Compound	Method	Remark	Log10 of the forward rate constant in s⁻¹ (200 °C, per site at unit coverages)	Log10 of the forward rate constant in s⁻¹ (300 °C, per site at unit coverages)	Log10 of the forward rate constant in s⁻¹ (400 °C, per site at unit coverages)	Log10 of the backward rate constant in s⁻¹ (300 °C, per site at unit coverages)
surface reaction Al(C2H5)2* + RuCl2(CO)3* ⟶ Al(C2H5)2Cl* + RuCl(CO)3* on the Al/Ru-terminated RuAl(110) slab	harmonic transition-state theory on r²SCAN+rVV10//rev-vdW-DF2	the same calculation in rev-vdW-DF2 missed its lab check on barriers; a much lower path may exist; only an estimate, as no saddle converged; the slab's lower magnetic state isn't used	-2.3	0.3	2.1	-7.3